Within r²SCAN+rVV10, the reaction C=C + NH3 → C(NH2)-CH of one molecule with one C=C bond in amorphous C$_{96}$H$_{54}$ (a-C:H, [H] = 36 at.%) (at one 1.36 Å bond picked for a low transition state, with the attacked C bonded to 3 C, and the double bond's other C to 3 C at angles of 117° and 124° to the bond, at the transition state) (remark: the glass is a bond-switching model) is found to have a Bader charge of the attacked C of 0.30 e, a Bader charge of the double bond's other C of -0.17 e, a Bader charge of the molecule's N of -1.16 e and a Bader charge of the transferred H of 0.41 e.